First-principles data

formula & space group & system & method & remark & isotropic ¹³C hyperfine coupling constant [MHz] & dipolar ¹³C hyperfine coupling constant T (A∥ = a_iso + 2T) [MHz] & N↑ − N↓ in the atom's Voronoi cell [electrons] & local s-channel spin population (PAW-sphere projection) [electrons] & p-projected spin magnetization within the atom's PAW sphere [electrons] \\
\hline
4H-silicon carbide & P63mc, hexagonal & defect pair of vanadium replacing Si and the Si vacancy, 4H polytype, charge -2, spin 1/2, on the hexagonal site of Si and the quasi-cubic site of Si, about C1 symmetry, nucleus: C with 4 Si at 1.87 to 1.91 Å, 2.93 Å from the atom with the most spin & HSE06 & the ground state is unsure & 13.4 & 3.18 & 0.029 & 0.002 & 0.016 \\
cubic diamond (carbon) & - & substitutional S (S_C), charge +1, spin 1/2, about C3v symmetry, nucleus: C with 4 C at 1.53 to 1.56 Å, 2.45 Å from the atom with the most spin, mean of 3 alike & HSE06 & - & 39.3 & 1.16 & 0.027 & 0.005 & 0.002 \\
h-BN & P63/mmc & C on N's site next to Mg on B's site, at the measured lattice, charge +1, spin 1/2, about Cs symmetry, nucleus: C with 2 B at 1.49 Å and 1 Mg at 2.10 Å, part of the defect, 2.69 Å from the atom with the most spin & HSE06 & - & 27.0 & -35.2 & -0.104 & 0.002 & -0.033 \\